First-principles data

compound; space group; case; theory; remark; formation energy [eV atom⁻¹]; measured
B20 MnSi; P213, No. 198; -; DFT-PBEsol; -; -0.55; formation enthalpy -58.8 kJ/mol (298 K)
cubic ordered Zn0.25Cd0.75O; P-43m, No. 215; -; PBEsol+D3; -; -1.17; -
orthorhombic C3 Nb1 Ta2; Immm, No. 71; -; LAK; doubtful: it includes the strain energy of another functional's geometry; -0.66; -
monoclinic Hf2 Nb1 Ni1 Si4; Pm, No. 6; -; DFT-PBE; -; -0.54; -
tetragonal La1 O6 Rb1 Sn2; P4/mmm, No. 123; -; RPBE; -; -2.00; -
tetragonal Mg1 O2 Sn1; P4mm, No. 99; -; LAK; doubtful: it includes the strain energy of another functional's geometry; -1.99; -
AlB2-type TaB2; P6/mmm; -; optB88-vdW; doubtful: it includes the strain energy of another functional's geometry; -0.59; formation enthalpy -209.3 kJ/mol (298 K)
monoclinic Co3 Pd1; C2/m, No. 12; FM; DFT-PBEsol; -; 0.08; -
trigonal ordered Ge0.875Sn0.125; P3m1, No. 156; -; DFT-PBEsol; -; 0.04; -
rhombohedral ordered Sc0.5In0.5N; R-3m, No. 166; -; DFT (LDA); doubtful: it includes the strain energy of another functional's geometry; -1.39; -
θ-Al2Cu; I4/mcm, No. 140; -; PET-MAD-S 1.6 (machine-learned potential); -; -0.16; formation enthalpy -9.75 kcal/mol (298 K)
rhombohedral ordered LiTa0.5Nb0.5O3; R-3, No. 148; -; vdW-DF; -; -2.86; -
orthorhombic B7 Ga1 P8; Pmm2, No. 25; -; SCAN; doubtful: it includes the strain energy of another functional's geometry; 0.06; -
rhombohedral Na2 O8 V3 Zn1; R-3m, No. 166; -; PBE+U; -; -2.25; -
tetragonal Cd1 Pb2 Sn3 Te6; P4/mmm, No. 123; -; MACE-MPA-0 (machine-learned potential); -; -0.35; -
orthorhombic ordered Mg0.5Cd0.5Se0.25Te0.75; Pmmm, No. 47; -; PET-OMat-S (machine-learned potential); -; -0.60; -